Formula	Space group	Case	Method	Remark	Result
tetragonal BaAu2F12	P-4m2	holes	r²SCAN+SOC	The holes are so heavy that they may hop rather than move in bands, which the calculation assumes	thermopower at 300 K for a doping level of 1e+18 cm⁻³ 698 μV K⁻¹; thermopower at 300 K for a doping level of 1e+19 cm⁻³ 500 μV K⁻¹; thermopower at 300 K for a doping level of 1e+20 cm⁻³ 307 μV K⁻¹; thermopower at 300 K for a doping level of 1e+21 cm⁻³ 142 μV K⁻¹
LiAl(PO4)(OH)	P-1	electrons	r²SCAN+SOC	-	thermopower at 300 K for a doping level of 1e+18 cm⁻³ -408 μV K⁻¹; thermopower at 300 K for a doping level of 1e+19 cm⁻³ -217 μV K⁻¹; thermopower at 300 K for a doping level of 1e+20 cm⁻³ -70 μV K⁻¹
double perovskite Ba2ScSbO6	-	holes	HSE06+SOC	-	thermopower at 300 K for a doping level of 1e+18 cm⁻³ 734 μV K⁻¹; thermopower at 300 K for a doping level of 1e+19 cm⁻³ 536 μV K⁻¹; thermopower at 300 K for a doping level of 1e+20 cm⁻³ 339 μV K⁻¹; thermopower at 300 K for a doping level of 1e+21 cm⁻³ 154 μV K⁻¹
triclinic Rh(SO4)F	P-1	electrons	HSE06+SOC	-	thermopower at 300 K for a doping level of 1e+18 cm⁻³ -715 μV K⁻¹; thermopower at 300 K for a doping level of 1e+19 cm⁻³ -517 μV K⁻¹; thermopower at 300 K for a doping level of 1e+20 cm⁻³ -322 μV K⁻¹; thermopower at 300 K for a doping level of 1e+21 cm⁻³ -143 μV K⁻¹
orthorhombic Na3AlAs2	Ibam	holes	r²SCAN+SOC	-	thermopower at 300 K for a doping level of 1e+18 cm⁻³ 674 μV K⁻¹; thermopower at 300 K for a doping level of 1e+19 cm⁻³ 476 μV K⁻¹; thermopower at 300 K for a doping level of 1e+20 cm⁻³ 280 μV K⁻¹; thermopower at 300 K for a doping level of 1e+21 cm⁻³ 101 μV K⁻¹
Zr2TlC	P63/mmc	electrons	r²SCAN+SOC	The undoped crystal's own electrons and holes change the coefficient by 10 μV/K or more up to 10²¹ per cm³ at 300 K, up to 10²¹ at 600 K and up to 10²¹ at 900 K, and the second set's often at heavier doping and lower temperature too. Those values, of which some even have their sign reversed, hang on the overlap, and on giving electrons and holes the same relaxation time. r2SCAN can close a real gap. HSE06 gives these bands no gap	thermopower at 300 K for a doping level of 1e+18 cm⁻³ 10 μV K⁻¹; thermopower at 300 K for a doping level of 1e+19 cm⁻³ 10 μV K⁻¹; thermopower at 300 K for a doping level of 1e+20 cm⁻³ 10 μV K⁻¹; thermopower at 300 K for a doping level of 1e+21 cm⁻³ 7 μV K⁻¹
cubic Ga8As7N	F-43m	electrons	HSE06+SOC	-	thermopower at 300 K for a doping level of 1e+18 cm⁻³ -45 μV K⁻¹; thermopower at 300 K for a doping level of 1e+19 cm⁻³ -64 μV K⁻¹; thermopower at 300 K for a doping level of 1e+20 cm⁻³ -54 μV K⁻¹
tetragonal CdZnS2	I-42d	holes	HSE06+SOC	-	thermopower at 300 K for a doping level of 1e+18 cm⁻³ 562 μV K⁻¹; thermopower at 300 K for a doping level of 1e+19 cm⁻³ 366 μV K⁻¹; thermopower at 300 K for a doping level of 1e+20 cm⁻³ 192 μV K⁻¹; thermopower at 300 K for a doping level of 1e+21 cm⁻³ 67 μV K⁻¹
monoclinic AgCdAlTe3	Cm	electrons	HSE06+SOC	-	thermopower at 300 K for a doping level of 1e+18 cm⁻³ -245 μV K⁻¹; thermopower at 300 K for a doping level of 1e+19 cm⁻³ -91 μV K⁻¹; thermopower at 300 K for a doping level of 1e+20 cm⁻³ -66 μV K⁻¹
defect chalcopyrite CdGa2Te4	-	electrons	HSE06+SOC	-	thermopower at 300 K for a doping level of 1e+18 cm⁻³ -447 μV K⁻¹; thermopower at 300 K for a doping level of 1e+19 cm⁻³ -256 μV K⁻¹; thermopower at 300 K for a doping level of 1e+20 cm⁻³ -105 μV K⁻¹; thermopower at 300 K for a doping level of 1e+21 cm⁻³ -45 μV K⁻¹
orthorhombic Ba5P4	Cmce	holes	HSE06+SOC	-	thermopower at 300 K for a doping level of 1e+18 cm⁻³ 497 μV K⁻¹; thermopower at 300 K for a doping level of 1e+19 cm⁻³ 303 μV K⁻¹; thermopower at 300 K for a doping level of 1e+20 cm⁻³ 133 μV K⁻¹; thermopower at 300 K for a doping level of 1e+21 cm⁻³ 54 μV K⁻¹
tetragonal HfZrO4	I41md	holes	HSE06+SOC	-	thermopower at 300 K for a doping level of 1e+18 cm⁻³ 576 μV K⁻¹; thermopower at 300 K for a doping level of 1e+19 cm⁻³ 378 μV K⁻¹; thermopower at 300 K for a doping level of 1e+20 cm⁻³ 190 μV K⁻¹; thermopower at 300 K for a doping level of 1e+21 cm⁻³ 56 μV K⁻¹
half-Heusler HoNiSb	-	electrons	HSE	-	thermopower at 300 K for a doping level of 1e+18 cm⁻³ -580 μV K⁻¹; thermopower at 300 K for a doping level of 1e+19 cm⁻³ -382 μV K⁻¹; thermopower at 300 K for a doping level of 1e+20 cm⁻³ -190 μV K⁻¹; thermopower at 300 K for a doping level of 1e+21 cm⁻³ -48 μV K⁻¹
Ba2ZnO3	C2/c	electrons	HSE06+SOC	-	thermopower at 300 K for a doping level of 1e+18 cm⁻³ -375 μV K⁻¹; thermopower at 300 K for a doping level of 1e+19 cm⁻³ -187 μV K⁻¹; thermopower at 300 K for a doping level of 1e+20 cm⁻³ -56 μV K⁻¹
L12 Pt3Pb	-	electrons	r²SCAN+SOC	The undoped crystal's own electrons and holes change the coefficient by 10 μV/K or more up to 10²¹ per cm³ at 300 K, up to 10²¹ at 600 K and up to 10²¹ at 900 K, and the second set's often at heavier doping and lower temperature too. Those values, of which some even have their sign reversed, hang on the overlap, and on giving electrons and holes the same relaxation time. HSE06 gives these bands no gap	thermopower at 300 K for a doping level of 1e+18 cm⁻³ 28 μV K⁻¹; thermopower at 300 K for a doping level of 1e+19 cm⁻³ 28 μV K⁻¹; thermopower at 300 K for a doping level of 1e+20 cm⁻³ 27 μV K⁻¹; thermopower at 300 K for a doping level of 1e+21 cm⁻³ -8 μV K⁻¹
rhombohedral Bi2S3	R-3m	holes	HSE06+SOC	-	thermopower at 300 K for a doping level of 1e+18 cm⁻³ 454 μV K⁻¹; thermopower at 300 K for a doping level of 1e+19 cm⁻³ 271 μV K⁻¹; thermopower at 300 K for a doping level of 1e+20 cm⁻³ 170 μV K⁻¹; thermopower at 300 K for a doping level of 1e+21 cm⁻³ 70 μV K⁻¹